First-principles data

GGA-PBEsol gives Co6Ga2Sc3Ti (Immm, #71) a bulk modulus B0 of 163 GPa.
GGA-PBEsol gives Au2CuSn (Pm, #6) a bulk modulus B0 of 84 GPa.
GGA-PBEsol predicts that AuCu2In (P4/mmm, #123) has a bulk modulus B0 of 138 GPa.
PET-MAD-S 1.6 (machine-learned potential) predicts that MoSiW (Pmmn, #59) has a bulk modulus B0 of 230 GPa.
GGA-PBEsol predicts that Cr8Ta3V (P-4m2, #115) has a bulk modulus B0 of 257 GPa.
GGA-PBEsol predicts that Al3N2P (P31m, #157) has a bulk modulus B0 of 142 GPa.
GGA-PBEsol predicts that CN2Sn (P63/mmc, #194) has a bulk modulus B0 of 62 GPa.
GGA-PBEsol gives strontium nitride bromide (R-3m, #166) a bulk modulus B0 of 50 GPa.
PET-OMAD-S (machine-learned potential) predicts that HfP2Sc (I41/amd, #141) has a bulk modulus B0 of 129 GPa.
PET-OMAD-S (machine-learned potential) gives GeSi4 (C2/m, #12) a bulk modulus B0 of 83 GPa.
MACE-MPA-0 (machine-learned potential) gives Ni5V (P-62m, #189) a bulk modulus B0 of 218 GPa.
GGA-PBEsol predicts that Cl4S3SeZn4 (P1, #1) has a bulk modulus B0 of 19 GPa.
GGA-PBEsol predicts that HgZn2SeTe2 (Imm2) has a bulk modulus B0 of 51 GPa.
MACE-MPA-0 (machine-learned potential) predicts that Al3CoCr2 (P4/mmm, #123) (remark: not the ground state) has a bulk modulus B0 of 120 GPa.
r²SCAN gives SnSi3O8 (Pmmm) a bulk modulus B0 of 278 GPa.
GGA-PBEsol gives magnesium boron nitride (P4/mmm, #123) a bulk modulus B0 of 120 GPa.
MACE-MPA-0 (machine-learned potential) gives LuRb2S4Sc (P2/m, #10) a bulk modulus B0 of 44 GPa.
GGA-PBEsol predicts that Au2Cs3RbSb2 (Pm, #6) has a bulk modulus B0 of 15 GPa.
GFN1-xTB (tight binding) predicts that Pd8Re (I4/mmm, #139) has a bulk modulus B0 of 143 GPa.
PET-OMat-S (machine-learned potential) predicts that SrRhSi (P4/nmm) has a bulk modulus B0 of 54 GPa.
MACE-MPA-0 (machine-learned potential) predicts that BeMg4Se3Te2 (Imm2) has a bulk modulus B0 of 48 GPa.
MACE-MPA-0 (machine-learned potential) gives AlSb3W2 (P-4m2, #115) (remark: doubtful: the cell is unstable against strain in DFT) a bulk modulus B0 of 145 GPa.
PET-OMAD-S (machine-learned potential) predicts that TiW3 (P4/mmm, #123) has a bulk modulus B0 of 241 GPa.
GGA-PBEsol gives Y4Zr2C5N (Cm) a bulk modulus B0 of 166 GPa.
GGA-PBEsol gives InGa5Sb6 (R3) a bulk modulus B0 of 49 GPa.
PET-OMAD-S (machine-learned potential) gives Cu3Ti5 (Im-3m, #229) a bulk modulus B0 of 120 GPa.
r²SCAN predicts that CuSSbSi (R3m, #160) has a bulk modulus B0 of 70 GPa.
GGA-PBEsol predicts that Ag3ScSr2 (P4/mmm, #123) has a bulk modulus B0 of 46 GPa.
PET-OMat-S (machine-learned potential) gives CoMn4Mo6Pd (I4/mmm, #139) a bulk modulus B0 of 236 GPa.
GGA-PBEsol gives SrPdSb (P63/mmc) a bulk modulus B0 of 61 GPa.
SevenNet-l3i5 (machine-learned potential) predicts that Na2PdS2 (Cmc21, #36) has a bulk modulus B0 of 36 GPa.
MACE-MPA-0 (machine-learned potential) gives CdO3Sr2 (Immm, #71) a bulk modulus B0 of 79 GPa.